Simulation summary

rock salt ZnSe by PET-MAD-S 1.6 (machine-learned potential) → energy of formation -0.55 eV/atom; vs measured: ZnSe (F-43m): formation enthalpy -163 kJ/mol